Computed values

Li2ZnI4 [Pnma] by r2SCAN+rVV10 -> electron mass (along b) 0.51 m_e, electron mass (along c) 0.83 m_e, electron mass (along a) 1.3 m_e
La3Bi13Ti12O48 [P1] by r2SCAN meta-GGA -> calculated band gap with spin-orbit coupling 2.69 eV
La5SbTe5 [C2/m] by r2SCAN+rVV10 -> states at the Fermi level 0.37 per eV per atom
MnSn$_2$SbTe$_5$ [Cmc2$_1$] by r2SCAN+rVV10 -> band centre from the valence band top (filled shells, Sb 5s) -9.09 eV, electrons per atom (filled shells, Sb 5p) 2.8, electrons per atom (filled shells, Te 5s) 1.8, band centre from the valence band top (filled shells, Te 5s) -11.11 eV, electrons per atom (filled shells, Te 5p) 4.4, band centre from the valence band top (filled shells, Te 5p) -2.60 eV
Nd$_4$Zr$_3$O$_{12}$ [P-1] by r2SCAN meta-GGA -> nearest neighbours (Zr–O) 2.07 Å, nearest neighbours (Nd–O) 2.31 Å
LaMn$_6$As$_4$ [P-6m2] by r2SCAN meta-GGA -> energy of formation -0.56 eV/atom
TiGe2O6 [C2/c] by r2SCAN meta-GGA -> gap slope with pressure 16.4 meV/GPa, calculated gap slope with log volume -1.56 eV, calculated least direct gap slope with log volume -2.03 eV, hydrostatic bulk modulus 95.4 GPa
Li$_4$Y$_3$ScTe$_8$ [R-3m] by r2SCAN+rVV10 -> mean Bader charge (Li) 0.90 e, mean Bader charge (Y) 1.86 e, mean Bader charge (Sc) 1.72 e, mean Bader charge (Te) -1.37 e